DFT-PBEsol run on Pd8Au2Te [C2/m] finished: ΔEf = -0.15 eV atom⁻¹
MACE-MPA-0 (machine-learned potential) run on MnPtSe4 [C2/m] (remark: not the ground state; doubtful: it includes the strain energy of another functional's geometry) finished: ΔEf = -0.41 eV atom⁻¹
DFT-r2SCAN run on CaLaCo4P4 [P4/mmm] finished: ΔEf = -0.95 eV atom⁻¹
DFT-HSE06 run on HfPtAl [P-62m] (remark: doubtful: it includes the strain energy of another functional's geometry) finished: ΔEf = -1.18 eV atom⁻¹
DFT-HSE06 run on LaBiAl2O6 [Imm2] finished: ΔEf = -2.76 eV atom⁻¹
DFT-HSE06 run on Mn2CoAl2B2 [Cmmm] (remark: doubtful: it includes the strain energy of another functional's geometry) finished: ΔEf = -0.06 eV atom⁻¹
DFT-PBEsol run on UAu2Al2 [Cmme] (remark: not the ground state) finished: ΔEf = -0.27 eV atom⁻¹
DFT (LDA) run on Lu4Te3SO3 [C2] (remark: doubtful: it includes the strain energy of another functional's geometry) finished: ΔEf = -2.39 eV atom⁻¹